Formula	Space group	Case	Theory	Phonon frequency below which 50% of the heat is carried [cm^-1]	Phonon frequency below which 90% of the heat is carried [cm^-1]
Hf3N4	C2/m	at 300 K	r²SCAN	79	206
monoclinic LiYO2	#14	evaluated at temperature T = 600 K	r²SCAN	74	240
orthorhombic Ba2GeO4	#62	evaluated at temperature T = 600 K	r²SCAN	36	174
orthorhombic RbY(SeO3)2	#62	evaluated at temperature T = 300 K	r²SCAN	39	166